Calculated properties

## TlTaO3 [Pm-3m, No. 221]
DFT-HSE06 results
theoretical VBM–CBM gap: 1.47 eV

## Suzuki-phase Na6FeCl8
r²SCAN+rVV10 results
ΔHf: -1.94 eV per atom

## Li2SiP2 [Cc]
DD-r²SCANH results
theoretical VBM–CBM gap: 2.65 eV

## BeB2H2 [P-3m1, No. 164]
DFT-PBE results
V/N: 5.7 Å^3/atom

## Li7Cr3O10 [Fddd, No. 70]
DFT-r2SCAN results
V/N: 8.3 Å^3/atom

## NaGaSe2S2 [P1, No. 1]
r²SCAN+rVV10 results
V/N: 24.0 Å^3/atom

## Li2LaGa2 [I4/mmm, No. 139]
DFT-r2SCAN results
V/N: 20.4 Å^3/atom

## CsHgAs [P63/mmc]
r²SCAN+rVV10 results
bulk elastic modulus: 30 GPa

## RbLi2YF6 [P4/n]
DFT-PBE results
density ρ: 3.63 g/cm³
signed distance to the hull of all other phases (positive above): 128 meV per atom
E_coh: 4.78 eV per atom

## Al4V2O11 [P321, No. 150]
r²SCAN+rVV10 results
V/N: 10.8 Å^3/atom

## La2FeO2S2 [Ibam, No. 72], double counting: following, kelvin: 600
PBEsol+DMFT at 600 K, paramagnetic results
paramagnetic DFT+DMFT gap: 1.2 eV
largest long-lived local moment along one axis in paramagnetic DMFT: 3.7 μB
maximum instantaneous local moment along a single axis (DMFT): 3.74 μB

## IrTeBr [Pmmn, No. 59]
r²SCAN+D4 results
V/N: 25.6 Å^3/atom